DFT results

Within r²SCAN, the (110) surface of gadolinium scandium oxide Gd3ScO6 (Cmc21, #36) is found to have a valence band maximum below the vacuum level of 5.3 eV.
Within r²SCAN+U, the (110) surface of calcium tungsten oxide Ca2WO5 (Pna21, #33) is found to have a valence band maximum below the vacuum level of 5.9 eV.